According to HSE, a substitutional Li impurity (Li_C) in a sheet of carbon (C) (Li doping level: 3.12%) (remark: doubtful) has an electron affinity of 2.95 eV. At the GGA-PBEsol level, a neutral Pb-site vacancy (V_Pb) (site 2 of 2) in PZT 50/50 (Pb2ZrTiO6) (space group P4mm, No. 99) (30-atom supercell) shows a mean outward shift of the defect site's first shell of neighbours of 0.090 Å and a largest shift of a host atom of 0.375 Å. According to MACE-MPA-0 (machine-learned potential), the (001) surface of fcc cobalt (12.2 Å thick) has a surface energy of 2.61 J/m2. Experiment gives Co (Fm-3m) a mean surface energy of 2.282 J/m² (high temperature, near melting point). At the HSE06@PBE level, lithium hydride (LiH) (space group R-3m, No. 166) (with -2.4% equibiaxial strain applied parallel to (111)) shows a computed widest gap near the Fermi level of 3.950 eV and a computed gap between filled and empty levels of 3.950 eV. According to GGA-PBE, the (001) surface of beta-tin (8.9 Å thick) has a work function of 4.20 eV. Measurements on Sn (I41/amd) find a work function of 4.28 eV (photoelectric). At the GGA-PBEsol level, Cd5O6Zn (space group P31m, No. 157) shows an energy of formation of -1.10 eV/atom. At the GFN1-xTB (tight binding) level, a neutral W-site vacancy (V_W) (next to 5 S and 1 Se) in S4Se2W3 (space group Cm, No. 8) (27-atom supercell) (remark: doubtful: it relaxed to a cell whose proportions differ from the given one's by over 8%) shows a computed widest gap near the Fermi level of 0.824 eV and a computed gap between filled and empty levels of 0.135 eV. At the DFT-LDA level, the (110) surface of AlMn2Ta (space group Fm-3m, No. 225) (6.3 Å thick) shows a density of states within about 0.2 eV of the Fermi level of 1.092 states/eV per atom, a spin polarisation near the Fermi level of -31.99 % and a largest spin moment on one atom of 1.927 μB.